Au on In's site in bixbyite In2O3 [Ia-3] (S6-symmetric In site, charge +2, no free-carrier scattering, 1e20 defects/cm³) was studied in PBEsol (partly with r²SCAN force constants) + T-matrix and Boltzmann transport (remark: the same calculation in r2SCAN missed its lab check on dopants that give free carriers; the defect's scattering is probably a little low), where its κL (300 K, defect IFC perturbation only) equals 11.8 W/(m K).
A Re atom occupying an Al lattice site in 2H-aluminum nitride (isotropic average, +2 charge state, 2 unpaired spins, electron-phonon scattering not included) was studied in r²SCAN + T-matrix and Boltzmann transport (remark: this method missed its lab check on dopants that give free carriers; the defect's scattering is probably a little low; leaves out scattering by the defect's spin or reorientation), where its lattice thermal conductivity at 300 K for a defect concentration of 1 × 10¹⁷ cm⁻³ equals 340 W/(m K), its lattice thermal conductivity (LTC) with 1 × 10^18 defects/cm^3 at T = 300 K equals 317 W/(m K), its phonon thermal conductivity at 300 K and a defect density of 1 × 10¹⁹ cm⁻³ equals 237 W/(m K), its kph (300 K, defect conc. 1e20 cm⁻³) equals 101 W/(m K) and its lattice thermal conductivity at 300 K for a defect concentration of 1 × 10²¹ cm⁻³ equals 24.8 W/(m K).
A Ge atom occupying a Si lattice site in 3C-silicon carbide [F-43m] (neutral charge state, defect density 1×10²⁰ cm⁻³) was studied in HSE06 (partly with r²SCAN force constants) + T-matrix and Boltzmann transport (remark: the same calculation in r2SCAN missed its lab check; may not be converged in the phonon mesh), where its lattice thermal conductivity at 300 K with a boundary scattering length of 20 nm equals 32.2 W/(m K), its lattice thermal conductivity at 300 K with a boundary scattering length of 100 nm equals 73.7 W/(m K) and its lattice thermal conductivity at 300 K with a boundary scattering length of 1000 nm equals 132 W/(m K).
A Bi atom occupying a Ga lattice site in zinc blende gallium arsenide [F-43m] (neutral charge state, defect density 1×10²⁰ cm⁻³) was studied in PBEsol (partly with r²SCAN force constants) + T-matrix and Boltzmann transport (remark: the same calculation in r2SCAN missed its lab check; from a small supercell, whose images affect the defect strongly), where its lattice thermal conductivity at 300 K with a boundary scattering length of 20 nm equals 4.74 W/(m K), its lattice thermal conductivity at 300 K with a boundary scattering length of 100 nm equals 8.26 W/(m K) and its lattice thermal conductivity at 300 K with a boundary scattering length of 1000 nm equals 12.0 W/(m K).